First-principles data

- WMoAl2 (110) [P4mm, No. 99], thickness t = 4.6 Å: HSE03+SOC theoretical band gap 0.00 eV
- Li4MgCdCo2N4 [Pm, No. 6]: DFT-HSE06 (remark: not the ground state) theoretical band gap 1.56 eV
- TaNbSn3S7Se3 [Cm, No. 8]: HSE06+D3(BJ) theoretical band gap 0.36 eV
- MnNi5Al2 [I4/mmm, No. 139]: DFT-PBEsol theoretical band gap 0.00 eV